Calculated properties

Formula, Case, Theory, Remark, Result
polar orthorhombic (Pca21) ZrO2 with Sc on 12.5% of the cation sites and W on 6.25% of the cation sites, "stress-free, one quasi-random Zr26Sc4W2O64 cell", r²SCAN, not checked against measurements, calculated band gap (counting any defect levels) 2.79 eV
α-PbO2-type TiO2 co-doped with 2 Al on Ti sites and 2 Cl on O sites in 8 formula units, "relaxed to zero stress, lowest-energy configuration sampled, SG P1", HSE06 on r2SCAN+rVV10 geometries, not checked against measurements; the α-PbO2-type cell is partly reconstructed; the α-PbO2-type cell's phonons weren't tested, calculated band gap 4.57 eV
"layered hexagonal GaN alloyed with Gd (33.3% of the cation sublattice), flat layers imposed", "0% biaxial strain relative to the wurtzite phase's (0001) plane, one Ga32Gd16N48 SQS cell", HSE06 on r2SCAN+rVV10 geometries, this method missed its lab check; 4f levels left out, calculated band gap (counting any defect levels) 2.42 eV
"yttrium-doped Hf0.5Zr0.5O2, antipolar orthorhombic phase (Pbca), 12.5% of cation sites doped, 3.12% of oxygen sites vacant as compensation", "film constrained in plane to the (001) net of the polar phase, biaxially strained by -2%, own lowest-energy orientation, alloy modeled by one Hf14Zr14Y4O62 SQS", HSE06 on r2SCAN+rVV10 geometries, not checked against measurements, calculated band gap (counting any defect levels) 5.36 eV
a bilayer of GaSe-type Ga2SeTe (Te-Ga-Ga-Se from the bottom) on ZrSe2 in AbC BaaB stacking, "sites lettered from the bottom, anions in capitals, strained to a common lattice", rev-vdW-DF2 with spin-orbit coupling, "not checked against measurements; rough, as the gap is nearly or fully closed; a negative gap means that bands overlap", calculated band gap -0.31 eV
calcium-doped wurtzite ZnO (25% of cation sites), "(0001)-oriented film at +1% epitaxial strain, biaxial, one Zn36Ca12O48 special quasirandom structure, uniform switching through the hexagonal layered (h-BN-type) phase", HSE06 on r2SCAN+rVV10 geometries, -, calculated band gap (at the transition state) 3.45 eV
"(Na, Al)-codoped ZnO in the rocksalt structure (25% and 25% of cation sites, respectively)", "0 GPa, Zn24Na12Al12O48 quasirandom supercell, single configuration", HSE06 on r2SCAN+rVV10 geometries, this method missed its lab check, calculated band gap (counting any defect levels) 3.82 eV
rock salt Al0.75Sc0.25N with Ca on 8.33% of the cation sites and Hf on 8.33% of the cation sites, "stress-free, one quasi-random Al28Sc12Hf4Ca4N48 cell", DFT-LDA, the same calculation in HSE06 missed its lab check, calculated band gap (counting any defect levels) 0.45 eV
"polar orthorhombic (Pca21) ZrO2 with Sc on 6.25% of the cation sites, compensating vacancies on 1.56% of the O sites and uncompensated vacancies on 3.12% of the O sites", "stress-free, one quasi-random Zr30Sc2O61 cell, lowest unconstrained path found for polarization reversal in 32 formula units", HSE06 on r2SCAN+rVV10 geometries, the saddle is unconfirmed, calculated band gap (at the transition state) 2.04 eV
bilayer of BiTeI (I-Bi-Te from the bottom) on BiTeI (Te-Bi-I from the bottom) in AbC AbC stacking, "stacking sequence read from the bottom up, capital letters denote anions", HSE06 on r2SCAN+rVV10 geometries, not checked against measurements, calculated band gap 1.99 eV
"barium-doped Hf0.5Zr0.5O2, antipolar orthorhombic phase (Pbca), 6.25% of cation sites doped, 3.12% of oxygen sites vacant as compensation", "film constrained in plane to the (001) net of the polar phase, biaxially strained by -2%, own lowest-energy orientation, alloy modeled by one Hf15Zr15Ba2O62 SQS", DFT-LDA, not checked against measurements, calculated band gap (counting any defect levels) 3.79 eV
"Y–Gd co-doped polar o-phase HfO2 (Pca2_1) with Y on 6.25% and Gd on 6.25% of cation sites, compensated by vacancies on 3.12% of O sites", "0 GPa, Hf28Y2Gd2O62 quasirandom supercell, single configuration", GGA-PBEsol, not checked against measurements; 4f levels left out, calculated band gap (counting any defect levels) 3.77 eV
"orthorhombic antipolar ZrO2 (space group No. 61, Pbca) containing silicon on 3.12% and cerium on 3.12% of its cation sites", "0 GPa, Zr30SiCeO64 quasirandom supercell, single configuration", GGA-PBEsol, not checked against measurements, calculated band gap (counting any defect levels) 2.10 eV
"Hf0.5Zr0.5O2 in the antipolar orthorhombic phase, space group Pbca (No. 61)", "film constrained in plane to the (101) net of the polar phase, biaxially strained by -3%, own lowest-energy orientation, alloy modeled by one Hf16Zr16O64 SQS", HSE06 on r2SCAN+rVV10 geometries, not checked against measurements, calculated band gap 5.69 eV
monolayer PtSe2 on a polar monolayer of CuBiP2S6, "√3×√3 on 1×1 cells, rotated by 30°, the polar layer strained to fit, the polar layer's dipole away from PtSe2, which lies on its side without the Cu", HSE06 on r2SCAN+rVV10 geometries, not checked against measurements, calculated band gap 1.91 eV
"(Ca, Ti)-codoped w-Al0.67Sc0.33N with Ca on 8.33% and Ti on 8.33% of cation sites", "cell relaxed to zero stress, single Al24Sc16Ti4Ca4N48 SQS, lowest-energy polarization inversion path found with no imposed uniformity, 48 f.u.", HSE06 on r2SCAN+rVV10 geometries, -, calculated band gap (at the transition state) 2.01 eV